First-principles data

| compound | space group | functional | result |
|---|---|---|---|
| rubidium cadmium thorium oxide Rb2CdThO4 | P2/m | HSE06 | computed band-gap energy 3.6 eV |
| indium aluminum fluoride In2AlF5 | Cmcm | r²SCAN+rVV10 | minimum aluminum–fluorine bond distance d_min 1.79 angstrom; minimum indium–fluorine bond distance d_min 2.58 angstrom |
| C8H5F3N2 | P32 | r²SCAN+rVV10 | shear modulus 4.4 GPa; modulus of elasticity 11.8 GPa; ν 0.33; ρ_calc 1.68 g/cm^3; bulk modulus 11.3 GPa; universal anisotropy 2.2 |
| vanadium ruthenium phosphide VRuP | Pnma | r2SCAN | net magnetic moment μ 0.0 Bohr magnetons per atom |
| C12H8CuN10 | P21/c | r²SCAN+rVV10 shifted to the HSE06 gap | principal refractive index at 589 nm (20° from a) 1.70; n_b(589 nm) 1.72; refractive index at 589 nm at 11° to the c axis 1.82 |
| lanthanum molybdenum nitride LaMoN3 | P21/m | r2SCAN | effective mass of holes in the c direction 1.1 m₀; m_h* along b 1.2 m₀; hole effective mass along a* 2.4 m₀ |
| lanthanum rhodium antimonide LaRh3Sb | Imma | r2SCAN | minimum rhodium–antimony bond distance d_min 2.63 angstrom; minimum lanthanum–rhodium bond distance d_min 2.77 angstrom |
| sodium calcium protactinium fluoride Na2CaPaF8 | I-4m2 | r2SCAN | ⟨q_Bader⟩(Na) 0.91 e; ⟨q_Bader⟩(Ca) 1.70 e; ⟨q_Bader⟩(Pa) 2.93 e; ⟨q_Bader⟩(F) -0.81 e |